A surface Ir atom (bonded to 9 Ir, and to N of the adsorbate; 1.2 Å below the adsorbate-free surface's top heavy atom) beside intact adsorbed N2O on Ir(111)-(2×2)-O (θ = 1/4, fcc sites) (coverage 0.98 per nm²) was studied in r2SCAN+rVV10 (remark: at best metastable, as a reacted form is lower), where its shortest bond length Ir-Ir equals 2.73 Å, its longest bond length Ir-Ir equals 2.75 Å and its bond length Ir-N (to the adsorbate) equals 2.00 Å.